DFT results

Task: estimate the PET-OMat-S (machine-learned potential) result for Fe6PtGe (space group P4/mmm).
Answer: bulk modulus B 138 GPa